Simulation summary

Calculations on an ordered monolayer of the phosphonic acid C4H11O3P (R-PO(OH)2 → RPO3* + H2, R = butyl) on bare (111)-oriented platinum surface with optB88-vdW on rev-vdW-DF2 geometries (remark: this kind of calculation missed its lab check) yield a surface density that minimises the energy per adsorbed molecule (3.75, 4.28 and 5 compared) of 4.28 molecules/nm².